Simulation summary

perovskite BaTiO3:Sr,Zr (4 Sr_Ba + 4 Zr_Ti per 8 f.u.), one quasi-random cell, stress-free, space group P1, pseudocubic axes a ≤ b ≤ c, single domain at 0 K and fixed strain | DFT-PBEsol (remark: the same calculation in r2SCAN+rVV10 missed its lab check; the cell is polar, so this may be a frozen ferroelectric's response) | effective k value along a over ±1 MV/cm: 74.4 | P(1 MV/cm) − P(0) along a in the stiffer sense: 5.74 μC/cm2 | energy storage density at 1 MV/cm along the a axis, in the stiffer sense: 2.74 J/cm³ | P_ind at 1 MV/cm along the more polarizable of +a and −a: 7.26 μC/cm2 | stored energy density at 1 MV/cm along a (softer field polarity): 3.78 J/cm³
perovskite BaZrO3 with 1 Y and 1 Nb both substituting for Zr per 8 formula units, lowest arrangement found, stress-free, space group P4/m, pseudocubic axes a ≤ b ≤ c, single domain at 0 K and fixed strain | r²SCAN+rVV10 with PBEsol's Born charges and ε∞ (remark: not checked against measurements) | εr along b between E = −1 and +1 MV/cm: 79.6 | change in polarization along b on applying 1 MV/cm: 6.96 μC/cm2 | b-axis energy storage density (ESD) at 1 MV/cm: 2.98 J/cm³
anatase polymorph of TiO2 with 1 Y and 1 P incorporated substitutionally at Ti sites for every 16 formula units, lowest arrangement found, stress-free, space group Pm, the ideal anatase cell's axes a ≤ b, single domain at 0 K and fixed strain | r²SCAN+rVV10 with PBEsol's Born charges and ε∞ (remark: this method missed its lab check; the cell is polar, so this may be a frozen ferroelectric's response) | effective k value along a over ±1 MV/cm: 60.7 | field-induced polarization along a at 1 MV/cm: 5.29 μC/cm2 | energy storage density at 1 MV/cm along the a axis: 2.28 J/cm³
16-formula-unit rock-salt MgO supercell with 2 Sc_Mg and 1 V_Mg, lowest arrangement found, stress-free, space group Fmm2, pseudocubic axes a ≤ b ≤ c, single domain at 0 K and fixed strain | DFT-PBEsol (remark: not checked against measurements; r2SCAN+rVV10 misses the rise in permittivity seen in real (Be,Mg)O films) | large-signal εr (E ∥ c, ±1 MV/cm): 12.4 | electric-field-induced polarisation in the c direction at 1 MV/cm: 1.01 μC/cm2 | c-axis energy storage density (ESD) at 1 MV/cm: 0.51 J/cm³
perovskite BaTiO3 with 1 La for Ba and 1 Ga for Ti in 8 formula units, one quasi-random cell, stress-free, space group R3m, pseudocubic axes a ≤ b ≤ c, single domain at 0 K and fixed strain | r²SCAN+rVV10 with PBEsol's Born charges and ε∞ (remark: this method missed its lab check; seems to include a switch that may be irreversible; the cell is polar, so this may be a frozen ferroelectric's response) | large-signal εr (E ∥ c, ±1 MV/cm): 226 | dielectric polarization induced by a c-axis bias of 1 MV/cm of the stiffer polarity: 5.18 μC/cm2 | dielectric energy density at 1 MV/cm along the stiffer of the ±c directions: 2.43 J/cm³ | field-induced polarization at 1 MV/cm along c (softer field polarity): 34.68 μC/cm2 | Wst at 1 MV/cm (field along the softer of ±c): 6.38 J/cm³
16-formula-unit rock-salt MgO supercell with 2 B_Mg and 1 V_Mg, lowest arrangement found, stress-free, space group Fmm2, pseudocubic axes a ≤ b ≤ c, single domain at 0 K and fixed strain | DFT-PBEsol (remark: not checked against measurements; r2SCAN+rVV10 misses the rise in permittivity seen in real (Be,Mg)O films) | large-signal εr (E ∥ c, ±1 MV/cm): 12.3 | dielectric polarization induced by a c-axis bias of 1 MV/cm of the stiffer polarity: 1.00 μC/cm2 | dielectric energy density at 1 MV/cm along the stiffer of the ±c directions: 0.50 J/cm³ | field-induced polarization at 1 MV/cm along c (softer field polarity): 1.01 μC/cm2 | Wst at 1 MV/cm (field along the softer of ±c): 0.51 J/cm³
BaTiO3 (perovskite, 8 f.u.) with Zn-for-Ti substitution (×1) and O vacancy (×1), lowest arrangement found, stress-free, space group Cm, pseudocubic axes a ≤ b ≤ c, single domain at 0 K and fixed strain | DFT-PBEsol (remark: the same calculation in r2SCAN+rVV10 missed its lab check; seems to include a switch that may be irreversible; the cell is polar, so this may be a frozen ferroelectric's response) | εr along b between E = −1 and +1 MV/cm: 187 | b-axis induced polarization at E = 1 MV/cm (stiffer bias polarity): 5.65 μC/cm2 | energy storage density at 1 MV/cm along b, in the stiffer direction: 2.50 J/cm³ | electric-field-induced polarisation under 1 MV/cm in the more polarisable sense of the b axis: 27.24 μC/cm2 | energy stored per unit volume in a 1 MV/cm field along the softer of the ±b directions: 2.55 J/cm³
Ruddlesden-Popper Sr4Ti3O10 with Ti-site Zr substitution (x = 2/2 per formula unit), lowest arrangement found, stress-free, space group P21/c, the ideal Ruddlesden-Popper cell's axes a ≤ b, single domain at 0 K and fixed strain | DFT-PBEsol (remark: the same calculation in r2SCAN+rVV10 missed its lab check; the Ruddlesden-Popper cell can't hold tilts that may lower it; seems to include a switch that may be irreversible) | εr along b between E = −1 and +1 MV/cm: 167 | change in polarization along b on applying 1 MV/cm: 14.73 μC/cm2 | b-axis energy storage density (ESD) at 1 MV/cm: 6.51 J/cm³
perovskite BaTiO3:La,Al (3 La_Ba + 3 Al_Ti per 8 f.u.), one quasi-random cell, stress-free, space group Cm, pseudocubic axes a ≤ b ≤ c, single domain at 0 K and fixed strain | DFT-PBEsol (remark: the same calculation in r2SCAN+rVV10 missed its lab check; the cell is polar, so this may be a frozen ferroelectric's response) | large-signal εr (E ∥ c, ±1 MV/cm): 139 | dielectric polarization induced by a c-axis bias of 1 MV/cm of the stiffer polarity: 11.21 μC/cm2 | dielectric energy density at 1 MV/cm along the stiffer of the ±c directions: 4.23 J/cm³ | field-induced polarization at 1 MV/cm along c (softer field polarity): 13.28 μC/cm2 | Wst at 1 MV/cm (field along the softer of ±c): 4.75 J/cm³
Pb-doped BaTiO3 perovskite (1 Pb replacing Ba per 8 f.u.), stress-free, space group R3m, pseudocubic axes a ≤ b ≤ c, single domain at 0 K and fixed strain | r²SCAN+rVV10 with PBEsol's Born charges and ε∞ (remark: this method missed its lab check; the field probably drives it into or near another form; the cell is polar, so this may be a frozen ferroelectric's response) | large-signal εr (E ∥ c, ±1 MV/cm): 76.6 | dielectric polarization induced by a c-axis bias of 1 MV/cm of the stiffer polarity: 4.82 μC/cm2 | dielectric energy density at 1 MV/cm along the stiffer of the ±c directions: 2.29 J/cm³ | field-induced polarization at 1 MV/cm along c (softer field polarity): 8.58 μC/cm2 | Wst at 1 MV/cm (field along the softer of ±c): 5.07 J/cm³